Relaxed structures from a DFT study of Hf on Al's site next to Si on Al's site in AlN (P63mc)

They can include metastable forms and reference structures, such as a clean host or a free molecule. Learned potentials proposed many of the starting structures, and made any amorphous part.

A periodic cell (Al148HfN150Si, charge +1, net moment 1 μB), relaxed in r2SCAN:
300
Lattice="15.5355 0 0 -7.7677 13.4541 0 0 0 14.9367" pbc="T T T"
Al 0.002 1.795 0.006
Al 3.102 1.793 0
Al 6.2 1.795 -0.001
Al 9.257 1.879 0.021
Al 12.447 1.866 0.004
Al -1.543 4.504 0.005
Al 1.554 4.484 0
Al 4.654 4.47 0.003
Al 7.749 4.507 0.005
Al 10.871 4.502 -0.001
Al 6.21 7.134 0.017
Al -3.105 7.178 0
Al -0.001 7.167 0.006
Al 3.12 7.15 0.01
Al 9.323 7.175 0.003
Al 1.534 9.844 0.004
Si 4.712 9.778 0.03
Al 7.779 9.868 0.008
Al 6.279 12.532 0.007
Al -6.195 12.558 0.004
Al -3.119 12.557 0.001
N 4.672 9.838 1.809
N 0.001 1.794 1.903
N 3.105 1.793 1.9
N 6.212 1.793 1.899
N 9.312 1.808 1.914
N 12.433 1.807 1.9
N -1.549 4.491 1.904
N 1.554 4.485 1.899
N 4.658 4.481 1.902
N 7.761 4.489 1.904
N 10.874 4.489 1.901
N -3.104 7.178 1.9
N 0.006 7.178 1.903
N 3.111 7.172 1.899
N 6.213 7.166 1.907
N 9.32 7.175 1.902
N -4.66 9.866 1.898
N -1.546 9.867 1.895
N 1.567 9.871 1.891
N 7.766 9.862 1.9
N -6.209 12.555 1.903
N -3.105 12.557 1.901
N 0.006 12.559 1.893
N 3.141 12.572 1.926
N 6.228 12.55 1.897
Al 1.555 0.896 2.494
Al 4.659 0.897 2.492
Al 7.764 0.9 2.497
Al 10.879 0.924 2.504
Al 13.983 0.901 2.491
Al 0.001 3.589 2.493
Al 3.104 3.584 2.493
Al 6.212 3.585 2.495
Al 9.319 3.601 2.502
Al 12.431 3.601 2.497
Al -1.552 6.283 2.495
Al 1.551 6.273 2.495
Al 4.66 6.266 2.501
Al 7.773 6.275 2.502
Al 10.878 6.282 2.492
Al 6.239 8.947 2.498
Al -3.104 8.97 2.488
Al 0.001 8.971 2.492
Al 3.097 8.954 2.491
Al 9.33 8.966 2.493
Al -4.656 11.659 2.494
Al -1.552 11.66 2.491
Al 1.56 11.672 2.488
Al 4.683 11.667 2.49
Al 7.783 11.658 2.5
N 1.553 0.895 4.391
N 4.66 0.897 4.39
N 7.768 0.896 4.394
N 10.876 0.902 4.396
N 13.979 0.892 4.39
N 0.001 3.587 4.391
N 3.106 3.587 4.391
N 6.213 3.588 4.392
N 9.321 3.592 4.398
N 12.429 3.59 4.394
N -1.551 6.282 4.392
N 1.557 6.279 4.39
N 4.661 6.277 4.394
N 7.767 6.281 4.396
N 10.876 6.281 4.391
N -3.105 8.971 4.387
N 0.007 8.972 4.388
N 3.118 8.974 4.378
N 6.209 8.97 4.383
N 9.321 8.969 4.39
N 4.669 11.642 4.379
N -4.659 11.659 4.391
N -1.55 11.661 4.388
N 1.558 11.661 4.385
N 7.77 11.657 4.393
Al 0 1.793 4.98
Al 3.106 1.793 4.982
Al 6.212 1.793 4.981
Al 9.32 1.797 4.986
Al 12.43 1.797 4.987
Al -1.551 4.487 4.982
Al 1.553 4.483 4.983
Al 4.659 4.48 4.985
Al 7.765 4.485 4.986
Al 10.876 4.489 4.984
Al -3.106 7.178 4.98
Al 0.002 7.176 4.981
Al 3.108 7.173 4.982
Al 6.213 7.172 4.985
Al 9.324 7.176 4.984
Al -4.658 9.866 4.981
Al -1.552 9.867 4.978
Al 1.557 9.87 4.98
Al 4.664 9.863 4.999
Al 7.771 9.865 4.984
Al -6.21 12.557 4.984
Al -3.106 12.558 4.979
Al 0.002 12.557 4.983
Al 3.112 12.557 4.974
Al 6.218 12.554 4.984
N -0.001 1.793 6.878
N 3.105 1.793 6.881
N 6.212 1.794 6.879
N 9.323 1.793 6.885
N 12.427 1.793 6.887
N -1.552 4.485 6.88
N 1.553 4.485 6.882
N 4.659 4.485 6.883
N 7.765 4.486 6.883
N 10.874 4.487 6.881
N -3.107 7.176 6.879
N 0.002 7.175 6.879
N 3.107 7.177 6.879
N 6.212 7.177 6.882
N 9.321 7.176 6.882
N -4.661 9.865 6.88
N -1.553 9.865 6.876
N 1.557 9.866 6.88
N 4.661 9.867 6.891
N 7.766 9.864 6.88
N -6.216 12.556 6.882
N -3.108 12.557 6.877
N 0.003 12.555 6.882
N 3.109 12.555 6.877
N 6.211 12.554 6.883
Al 1.551 0.897 7.471
Al 4.659 0.897 7.468
Al 7.765 0.899 7.465
Al 10.874 0.894 7.476
Al 13.983 0.897 7.469
Al -0.001 3.586 7.47
Al 3.105 3.586 7.471
Al 6.212 3.587 7.47
Al 9.321 3.591 7.469
Al 12.428 3.591 7.468
Al -1.554 6.279 7.467
Al 1.553 6.277 7.47
Al 4.66 6.277 7.472
Al 7.768 6.279 7.471
Al 10.876 6.28 7.47
Al -3.107 8.969 7.468
Al -0.002 8.968 7.465
Al 3.107 8.966 7.471
Al 6.217 8.967 7.475
Al 9.322 8.969 7.472
Al -4.661 11.659 7.468
Al -1.557 11.658 7.464
Al 1.556 11.66 7.472
Al 4.658 11.664 7.48
Al 7.768 11.658 7.47
N 1.549 0.897 9.371
N 4.657 0.897 9.368
N 7.762 0.9 9.362
N 10.873 0.889 9.387
N 13.983 0.895 9.367
N -0.001 3.585 9.371
N 3.105 3.587 9.371
N 6.211 3.588 9.369
N 9.32 3.592 9.366
N 12.427 3.592 9.365
N -1.555 6.279 9.366
N 1.555 6.278 9.372
N 4.659 6.278 9.374
N 7.765 6.281 9.371
N 10.874 6.28 9.369
N -3.109 8.969 9.369
N -0.004 8.966 9.364
N 3.109 8.965 9.368
N 6.215 8.968 9.373
N 9.319 8.97 9.373
N -4.664 11.658 9.367
N -1.561 11.657 9.361
N 1.551 11.657 9.383
N 4.652 11.667 9.388
N 7.766 11.656 9.371
Al 12.435 1.801 9.948
Al 1.551 9.851 9.944
Al 4.661 9.865 9.947
Al -0.017 12.563 9.94
Al -0.003 1.793 9.965
Al 3.104 1.793 9.958
Al 6.209 1.795 9.956
Al 9.312 1.8 9.951
Al -1.554 4.486 9.955
Al 1.551 4.482 9.959
Al 4.658 4.481 9.957
Al 7.764 4.485 9.955
Al 10.873 4.487 9.956
Al -3.108 7.175 9.956
Al -0.003 7.172 9.953
Al 3.107 7.172 9.96
Al 6.213 7.173 9.958
Al 9.321 7.175 9.957
Al -4.661 9.866 9.957
Al -1.556 9.865 9.954
Al 7.768 9.864 9.961
Al -6.214 12.557 9.955
Al -3.113 12.557 9.953
Al 3.098 12.555 9.985
Al 6.219 12.56 9.956
N 9.312 1.805 11.845
N 12.443 1.816 11.842
N 1.556 9.833 11.848
N 4.665 9.87 11.842
N -0.032 12.566 11.834
N -0.011 1.788 11.869
N 3.101 1.793 11.858
N 6.208 1.797 11.857
N -1.55 4.491 11.853
N 1.552 4.485 11.861
N 4.656 4.484 11.858
N 7.759 4.49 11.855
N 10.872 4.489 11.858
N -3.107 7.176 11.857
N 0 7.169 11.853
N 3.11 7.18 11.871
N 6.21 7.178 11.865
N 9.319 7.175 11.858
N -4.664 9.865 11.86
N -1.552 9.865 11.858
N 7.76 9.858 11.873
N 3.075 12.542 11.937
N -6.212 12.556 11.855
N -3.117 12.558 11.852
N 6.232 12.555 11.858
Al 1.548 0.896 12.446
Al 4.655 0.897 12.444
Al 7.764 0.903 12.437
Al 10.893 0.952 12.422
Al -0.004 3.586 12.446
Al 3.103 3.584 12.445
Al 6.211 3.588 12.445
Al 9.314 3.599 12.445
Al 12.432 3.606 12.442
Al -1.554 6.279 12.444
Al 1.551 6.277 12.443
Al 4.661 6.27 12.446
Al 7.768 6.28 12.443
Al 10.875 6.282 12.446
Al -3.109 8.968 12.445
Al -0.006 8.954 12.44
Al 3.127 8.975 12.422
Al 6.203 8.967 12.429
Al 9.323 8.964 12.446
Al 1.481 11.625 12.382
Al -4.662 11.659 12.445
Al -1.573 11.661 12.441
Al 4.702 11.662 12.444
Al 7.783 11.657 12.443
Al 13.962 0.888 12.459
N 1.549 0.894 14.349
N 4.653 0.896 14.346
N 7.761 0.9 14.345
N 10.831 1.141 14.316
N -0.001 3.589 14.35
N 3.102 3.585 14.347
N 6.209 3.59 14.348
N 9.294 3.644 14.346
N 12.444 3.634 14.343
N -1.548 6.288 14.346
N 1.564 6.29 14.348
N 4.66 6.267 14.349
N 7.76 6.296 14.346
N 10.874 6.291 14.347
N 0.008 8.947 14.343
N -3.107 8.969 14.345
N 9.31 8.965 14.348
N 1.418 11.581 14.266
N 7.804 11.647 14.344
N -4.66 11.656 14.345
N -1.582 11.657 14.341
N 13.966 0.88 14.368
N 3.212 9.009 14.383
N 6.155 8.952 14.385
N 4.841 11.393 14.366
Hf 3.15 12.611 14.725
Al -4.66 9.865 14.935
Al -1.554 9.864 14.931
Al -0.05 12.557 14.933

A periodic cell (Al148HfN150Si), relaxed in r2SCAN:
300
Lattice="15.5355 0 0 -7.7677 13.4541 0 0 0 14.9367" pbc="T T T"
Al 3.108 1.793 0
Al 6.211 1.799 0.002
Al 12.445 1.838 -0.001
Al -1.542 4.505 0.002
Al 1.555 4.477 0
Al 4.665 4.468 0.004
Al 7.753 4.51 0.001
Al 10.874 4.5 -0.001
Al -3.104 7.182 0.002
Al 0.018 7.188 0.005
Al 6.176 7.21 0.006
Al 9.309 7.185 0.003
Al -1.526 9.862 -0.001
Al 1.69 9.891 0.042
Al 7.712 9.872 0
Al -6.191 12.558 0.004
Al -3.123 12.556 0.004
Si 4.352 10.035 0.097
N -0.004 1.789 1.9
N 3.106 1.79 1.901
N 6.214 1.79 1.903
N 9.317 1.804 1.902
N 12.429 1.801 1.903
N -1.551 4.486 1.902
N 1.554 4.478 1.902
N 4.659 4.475 1.904
N 7.764 4.486 1.902
N 10.874 4.488 1.902
N -3.107 7.175 1.903
N 0 7.166 1.907
N 3.108 7.167 1.9
N 6.213 7.16 1.907
N 9.319 7.176 1.903
N 4.679 9.831 1.895
N -4.663 9.867 1.899
N -1.555 9.865 1.904
N 7.767 9.867 1.904
N 6.2 12.547 1.887
N -6.215 12.557 1.905
N -3.111 12.556 1.905
N -0.001 12.553 1.9
N 1.539 9.846 1.955
N 3.09 12.58 2.024
Al 1.553 0.896 2.49
Al 4.659 0.895 2.492
Al 7.769 0.896 2.493
Al 10.87 0.939 2.525
Al 13.976 0.894 2.488
Al -0.001 3.585 2.49
Al 3.106 3.582 2.492
Al 6.215 3.585 2.492
Al 9.317 3.597 2.492
Al 12.43 3.597 2.492
Al -1.555 6.278 2.492
Al 1.552 6.272 2.491
Al 4.661 6.269 2.494
Al 7.768 6.275 2.49
Al 10.873 6.282 2.491
Al 6.234 8.945 2.483
Al -3.11 8.97 2.487
Al -0.013 8.955 2.5
Al 3.097 8.953 2.515
Al 9.321 8.97 2.486
Al 1.526 11.635 2.541
Al 4.662 11.638 2.522
Al -4.663 11.657 2.493
Al -1.56 11.655 2.494
Al 7.767 11.656 2.49
N 1.552 0.896 4.389
N 4.66 0.895 4.391
N 7.769 0.895 4.395
N 10.874 0.911 4.415
N 13.978 0.892 4.39
N -0.002 3.585 4.389
N 3.106 3.584 4.391
N 6.215 3.585 4.392
N 9.32 3.59 4.393
N 12.428 3.59 4.392
N -1.557 6.277 4.392
N 1.553 6.274 4.391
N 4.66 6.272 4.392
N 7.769 6.277 4.391
N 10.873 6.279 4.391
N -3.111 8.969 4.389
N -0.009 8.962 4.404
N 3.112 8.963 4.406
N 6.216 8.965 4.389
N 9.321 8.969 4.387
N 4.665 11.648 4.407
N -4.662 11.658 4.392
N -1.555 11.659 4.394
N 1.542 11.655 4.424
N 7.765 11.661 4.389
Al 0 1.792 4.976
Al 3.106 1.792 4.98
Al 6.212 1.793 4.98
Al 9.317 1.801 4.992
Al 12.431 1.8 4.989
Al -1.554 4.485 4.98
Al 1.553 4.48 4.979
Al 4.66 4.479 4.98
Al 7.766 4.486 4.982
Al 10.874 4.487 4.981
Al -3.109 7.176 4.981
Al -0.004 7.169 4.982
Al 3.108 7.164 4.984
Al 6.215 7.17 4.977
Al 9.32 7.176 4.98
Al -4.663 9.863 4.981
Al -1.559 9.863 4.983
Al 1.546 9.856 4.989
Al 4.667 9.855 4.995
Al 7.769 9.863 4.975
Al -6.214 12.556 4.977
Al -3.11 12.556 4.98
Al -0.009 12.558 4.996
Al 3.105 12.559 4.98
Al 6.217 12.555 4.988
N 0.002 1.794 6.874
N 3.107 1.792 6.878
N 6.212 1.794 6.878
N 9.32 1.797 6.889
N 12.428 1.797 6.886
N -1.554 4.485 6.88
N 1.553 4.481 6.877
N 4.661 4.481 6.878
N 7.767 4.486 6.882
N 10.874 4.487 6.881
N -3.109 7.176 6.882
N -0.002 7.171 6.879
N 3.107 7.167 6.879
N 6.214 7.172 6.875
N 9.32 7.176 6.882
N -4.662 9.864 6.881
N -1.558 9.865 6.881
N 1.551 9.863 6.887
N 4.662 9.865 6.889
N 7.77 9.864 6.873
N -6.214 12.557 6.876
N -3.109 12.557 6.878
N -0.004 12.558 6.893
N 3.107 12.558 6.883
N 6.215 12.557 6.885
Al 1.554 0.896 7.466
Al 4.66 0.896 7.468
Al 7.764 0.901 7.47
Al 10.874 0.898 7.473
Al 13.985 0.902 7.463
Al 0 3.587 7.467
Al 3.107 3.586 7.467
Al 6.214 3.587 7.47
Al 9.32 3.593 7.473
Al 12.428 3.593 7.471
Al -1.555 6.279 7.471
Al 1.55 6.273 7.466
Al 4.664 6.274 7.467
Al 7.766 6.28 7.473
Al 10.873 6.281 7.472
Al -3.11 8.969 7.474
Al -0.006 8.965 7.467
Al 3.105 8.961 7.462
Al 6.221 8.964 7.463
Al 9.32 8.969 7.473
Al -4.662 11.658 7.468
Al -1.56 11.656 7.469
Al 1.555 11.66 7.472
Al 4.659 11.662 7.471
Al 7.773 11.655 7.464
N 1.554 0.897 9.365
N 4.661 0.896 9.367
N 7.765 0.904 9.364
N 10.875 0.897 9.38
N 13.987 0.908 9.355
N -0.001 3.589 9.366
N 3.107 3.587 9.366
N 6.215 3.588 9.368
N 9.32 3.594 9.371
N 12.427 3.595 9.368
N -1.555 6.281 9.37
N 1.548 6.273 9.362
N 4.667 6.275 9.364
N 7.765 6.282 9.373
N 10.873 6.282 9.372
N -3.109 8.97 9.374
N -0.005 8.966 9.363
N 3.106 8.958 9.353
N 6.221 8.965 9.355
N 9.318 8.971 9.375
N -4.66 11.658 9.367
N -1.56 11.655 9.365
N 1.556 11.662 9.38
N 4.661 11.666 9.375
N 7.776 11.653 9.359
Al 12.435 1.802 9.95
Al 3.107 7.161 9.94
Al 1.554 9.852 9.94
Al 4.663 9.853 9.924
Al -0.014 12.564 9.937
Al 6.233 12.568 9.926
Al 0.004 1.798 9.955
Al 3.108 1.793 9.956
Al 6.211 1.796 9.958
Al 9.316 1.801 9.954
Al -1.552 4.489 9.959
Al 1.554 4.483 9.957
Al 4.661 4.483 9.957
Al 7.765 4.49 9.962
Al 10.874 4.49 9.962
Al -3.108 7.177 9.963
Al 0 7.176 9.961
Al 6.212 7.181 9.968
Al 9.318 7.178 9.964
Al -4.663 9.866 9.964
Al -1.552 9.863 9.965
Al 7.761 9.863 9.968
Al -6.211 12.556 9.954
Al -3.11 12.556 9.956
Al 3.108 12.561 9.97
N 12.442 1.807 11.845
N 3.107 7.148 11.829
N 1.564 9.846 11.832
N 4.655 9.852 11.803
N -0.026 12.57 11.825
N 6.252 12.58 11.809
N 0.007 1.8 11.855
N 3.109 1.793 11.856
N 6.212 1.797 11.858
N 9.313 1.805 11.851
N -1.549 4.492 11.857
N 1.555 4.48 11.856
N 4.662 4.479 11.855
N 7.762 4.495 11.861
N 10.875 4.491 11.861
N -3.107 7.178 11.862
N 0.005 7.178 11.861
N 6.205 7.19 11.872
N 9.316 7.18 11.863
N -4.665 9.865 11.865
N -1.544 9.863 11.867
N 7.746 9.865 11.874
N -6.206 12.559 11.851
N -3.112 12.558 11.853
N 3.114 12.555 11.911
Al 4.731 11.638 12.342
Al 1.557 0.897 12.445
Al 4.66 0.896 12.447
Al 7.764 0.9 12.441
Al 10.88 0.94 12.434
Al 13.99 0.904 12.434
Al 0.002 3.591 12.446
Al 3.108 3.586 12.446
Al 6.213 3.589 12.448
Al 9.316 3.602 12.449
Al 12.433 3.601 12.449
Al 1.555 6.273 12.444
Al 4.66 6.27 12.448
Al 3.124 8.938 12.397
Al 1.502 11.64 12.371
Al -4.66 11.66 12.448
Al -1.564 11.66 12.445
Al 7.781 11.664 12.443
Al -1.549 6.286 12.451
Al 7.757 6.292 12.455
Al 10.872 6.287 12.452
Al -3.105 8.971 12.454
Al 0.018 8.969 12.473
Al 6.174 8.985 12.497
Al 9.308 8.973 12.456
N 1.361 11.626 14.241
N 4.909 11.572 14.202
N 1.557 0.898 14.347
N 4.66 0.896 14.349
N 7.766 0.908 14.347
N 13.986 0.903 14.341
N 10.888 1.026 14.316
N 0.001 3.589 14.348
N 3.108 3.581 14.347
N 6.217 3.585 14.348
N 9.307 3.624 14.348
N 12.443 3.624 14.348
N 4.671 6.243 14.347
N 1.556 6.264 14.346
N 3.181 8.86 14.282
N -4.658 11.658 14.346
N -1.594 11.659 14.344
N 7.822 11.663 14.342
N -1.544 6.294 14.351
N 7.745 6.307 14.354
N 10.87 6.293 14.351
N -3.102 8.973 14.353
N 0.054 8.978 14.372
N 6.083 9.028 14.409
N 9.293 8.977 14.355
Al 0.007 1.8 14.935
Al 9.313 1.836 14.934
Al 3.126 7.119 14.932
Al -4.669 9.865 14.934
Hf 3.107 12.392 14.898
Al -0.077 12.57 14.933
Al 6.304 12.565 14.919

A periodic cell (Al148HfN150Si, charge -1, net moment 1 μB), relaxed in r2SCAN:
300
Lattice="15.5355 0 0 -7.7677 13.4541 0 0 0 14.9367" pbc="T T T"
Al 12.411 1.72 0.026
Al 3.11 1.792 -0.001
Al 6.224 1.787 0.006
Al 9.338 1.757 0
Al 1.552 4.485 -0.001
Al 4.663 4.482 -0.001
Al 10.879 4.467 0.004
Al -3.105 7.174 0.003
Al -1.537 9.871 0.004
Al 1.609 9.918 0.026
Al 0.04 12.56 0
N 4.656 9.705 1.826
N 6.351 12.641 1.825
N 0.013 1.822 1.892
N 3.11 1.796 1.897
N 6.22 1.79 1.906
N 9.304 1.834 1.894
N 12.411 1.799 1.93
N -1.554 4.489 1.896
N 1.553 4.484 1.898
N 4.66 4.48 1.897
N 7.76 4.491 1.893
N 10.872 4.491 1.906
N 3.089 7.15 1.892
N -3.11 7.177 1.901
N -0.004 7.173 1.896
N 6.223 7.154 1.889
N 9.321 7.176 1.897
N -4.662 9.866 1.897
N -1.56 9.865 1.906
N 1.54 9.878 1.93
N 7.764 9.868 1.885
N -6.191 12.559 1.889
N -3.117 12.559 1.893
N -0.044 12.551 1.894
Hf 4.45 11.781 2.154
Al 1.554 0.899 2.48
Al 4.662 0.897 2.488
Al 7.783 0.887 2.506
Al 14.001 0.931 2.496
Al 0.002 3.599 2.491
Al 3.106 3.588 2.487
Al 6.215 3.585 2.488
Al 9.305 3.612 2.495
Al 12.431 3.602 2.501
Al -1.557 6.28 2.488
Al 1.544 6.27 2.491
Al 4.658 6.276 2.48
Al 7.767 6.276 2.487
Al 10.873 6.283 2.493
Al 3.087 8.935 2.496
Al 6.219 8.946 2.483
Al -3.112 8.968 2.493
Al -0.011 8.959 2.501
Al 9.316 8.972 2.482
Al -4.659 11.661 2.487
Al -1.583 11.661 2.495
Al 7.79 11.667 2.483
Al 10.821 1.032 2.656
Al 1.409 11.638 2.656
N 2.811 12.727 2.81
N 1.552 0.901 4.383
N 4.653 0.899 4.39
N 7.763 0.899 4.41
N 13.983 0.915 4.394
N 0 3.596 4.392
N 3.104 3.589 4.388
N 6.208 3.592 4.39
N 9.296 3.627 4.395
N 12.441 3.629 4.398
N -1.56 6.282 4.388
N 1.546 6.274 4.392
N 4.656 6.276 4.383
N 7.76 6.289 4.387
N 10.868 6.287 4.392
N -0.03 8.937 4.398
N -3.118 8.97 4.392
N 3.091 8.959 4.394
N 6.21 8.963 4.381
N 9.314 8.973 4.383
N 4.684 11.646 4.45
N -4.674 11.661 4.387
N -1.601 11.661 4.395
N 7.771 11.667 4.381
N 10.871 1.09 4.557
N 1.384 11.566 4.557
Al 3.043 12.593 4.756
Al 0.002 1.799 4.979
Al 3.103 1.797 4.976
Al 6.206 1.798 4.981
Al 9.286 1.85 5.043
Al 12.455 1.849 5.032
Al -1.549 4.5 4.986
Al 1.553 4.485 4.982
Al 4.656 4.486 4.976
Al 7.752 4.504 4.985
Al 10.869 4.491 4.984
Al -3.112 7.178 4.98
Al -0.012 7.163 4.986
Al 3.103 7.171 4.979
Al 6.206 7.18 4.973
Al 9.314 7.182 4.976
Al 1.519 9.815 5.032
Al -4.67 9.869 4.976
Al -1.563 9.867 4.984
Al 4.652 9.882 4.97
Al 7.754 9.873 4.965
Al -6.223 12.561 4.973
Al -3.133 12.56 4.985
Al -0.067 12.559 5.043
Al 6.195 12.556 4.97
N 3.081 12.572 6.819
N 0.009 1.803 6.877
N 3.104 1.797 6.877
N 6.198 1.803 6.883
N 9.281 1.823 6.927
N 12.454 1.821 6.919
N -1.551 4.494 6.887
N 1.553 4.485 6.881
N 4.656 4.485 6.877
N 7.757 4.496 6.885
N 10.87 4.491 6.886
N -3.11 7.177 6.883
N -0.008 7.168 6.887
N 3.103 7.162 6.877
N 6.21 7.173 6.873
N 9.317 7.178 6.877
N 1.543 9.829 6.919
N 4.652 9.848 6.878
N -4.666 9.868 6.877
N -1.562 9.867 6.886
N 7.765 9.867 6.866
N -6.215 12.561 6.873
N -3.122 12.56 6.885
N -0.046 12.577 6.927
N 6.225 12.573 6.878
Al 10.867 0.896 7.406
Al 1.55 11.667 7.406
Al 4.633 11.676 7.384
Al 1.553 0.899 7.464
Al 4.653 0.899 7.471
Al 7.746 0.909 7.493
Al 13.991 0.903 7.467
Al -0.001 3.592 7.471
Al 3.105 3.589 7.468
Al 6.208 3.592 7.471
Al 9.312 3.606 7.487
Al 12.429 3.603 7.484
Al -1.558 6.28 7.479
Al 1.549 6.277 7.471
Al 4.658 6.277 7.464
Al 7.762 6.285 7.468
Al 10.87 6.283 7.47
Al -3.113 8.97 7.47
Al -0.013 8.96 7.484
Al 3.106 8.957 7.467
Al 6.209 8.971 7.451
Al 9.315 8.972 7.461
Al -4.67 11.661 7.468
Al -1.575 11.658 7.487
Al 7.763 11.663 7.451
N 10.872 0.904 9.331
N 6.224 8.961 9.349
N 1.545 11.658 9.331
N 4.665 11.657 9.317
N 7.78 11.655 9.349
N 1.557 0.898 9.364
N 4.658 0.897 9.372
N 7.757 0.903 9.384
N 13.991 0.906 9.361
N -0.001 3.592 9.371
N 3.106 3.588 9.369
N 6.212 3.589 9.372
N 9.321 3.6 9.382
N 12.427 3.601 9.378
N -1.556 6.279 9.379
N 1.549 6.276 9.371
N 4.661 6.274 9.364
N 7.769 6.278 9.368
N 10.874 6.281 9.371
N -3.11 8.968 9.371
N -0.012 8.963 9.378
N 3.103 8.956 9.361
N 9.325 8.967 9.361
N -4.66 11.659 9.368
N -1.565 11.654 9.382
Al 9.325 1.793 9.937
Al 12.423 1.793 9.927
Al 6.214 7.173 9.948
Al 1.551 9.871 9.927
Al 4.662 9.861 9.903
Al 7.77 9.864 9.938
Al -6.213 12.557 9.948
Al 0.002 12.554 9.937
Al 3.107 12.557 9.883
Al 6.22 12.558 9.903
Al 0.004 1.796 9.952
Al 3.107 1.794 9.959
Al 6.21 1.795 9.966
Al -1.555 4.485 9.967
Al 1.553 4.485 9.958
Al 4.66 4.484 9.959
Al 7.766 4.486 9.964
Al 10.876 4.489 9.967
Al -3.109 7.176 9.963
Al -0.002 7.176 9.967
Al 3.106 7.17 9.952
Al 9.321 7.176 9.956
Al -4.662 9.865 9.956
Al -1.557 9.863 9.967
Al -3.109 12.557 9.964
N 0.009 1.798 11.848
N 9.326 1.786 11.841
N 12.425 1.788 11.832
N 3.107 7.164 11.848
N 6.219 7.164 11.846
N 4.667 9.838 11.797
N 1.556 9.872 11.832
N 7.776 9.861 11.836
N 3.125 12.546 11.781
N -6.202 12.558 11.846
N 0.008 12.556 11.841
N 6.241 12.565 11.797
N 3.111 1.793 11.858
N 6.215 1.793 11.864
N -1.556 4.481 11.868
N 1.555 4.483 11.857
N 4.662 4.481 11.858
N 7.771 4.478 11.862
N 10.879 4.482 11.865
N -3.107 7.175 11.863
N 0.001 7.179 11.868
N 9.325 7.172 11.856
N -4.656 9.864 11.856
N -1.55 9.864 11.865
N -3.1 12.557 11.862
Al 4.69 11.643 12.318
Al 1.556 0.896 12.442
Al 7.775 0.892 12.438
Al 10.878 0.868 12.398
Al 13.983 0.9 12.409
Al 0.002 3.587 12.447
Al 3.108 3.587 12.448
Al 9.328 3.574 12.443
Al 1.555 6.277 12.447
Al 4.662 6.277 12.442
Al 7.772 6.273 12.444
Al 3.105 8.966 12.409
Al 6.22 8.962 12.417
Al 9.324 8.967 12.442
Al -4.654 11.659 12.444
Al -1.539 11.661 12.443
Al 1.579 11.671 12.398
Al 7.776 11.658 12.417
Al 4.664 0.896 12.451
Al 6.216 3.584 12.451
Al 12.426 3.569 12.454
Al -1.553 6.277 12.453
Al 10.877 6.273 12.452
Al -3.102 8.969 12.452
Al 0.015 8.98 12.454
N 4.73 11.62 14.182
N 10.869 0.785 14.302
N 1.557 0.897 14.342
N 4.667 0.896 14.349
N 7.774 0.893 14.342
N 13.988 0.917 14.304
N 0.002 3.59 14.343
N 3.108 3.587 14.346
N 6.217 3.582 14.349
N 9.334 3.56 14.343
N 1.552 6.275 14.343
N 4.662 6.275 14.342
N 7.777 6.267 14.341
N 3.093 8.953 14.304
N 6.227 8.954 14.311
N 9.327 8.965 14.342
N -4.646 11.658 14.341
N -1.523 11.663 14.343
N 1.647 11.721 14.302
N 7.787 11.656 14.311
N 12.419 3.544 14.358
N -1.552 6.277 14.351
N 10.88 6.268 14.351
N -3.096 8.969 14.351
N 0.033 8.998 14.358
Al 0 1.798 14.929
Al -1.561 4.47 14.933
Al 7.777 4.471 14.932
Al 0.008 7.188 14.933
Al 3.104 7.173 14.929
Al 6.221 7.169 14.929
Al 9.324 7.171 14.934
Al 4.645 9.824 14.872
Al -4.655 9.865 14.934
Al 7.765 9.867 14.918
Si 3.258 12.469 14.919
Al -6.206 12.554 14.929
Al -3.091 12.555 14.932
Al 6.242 12.591 14.872
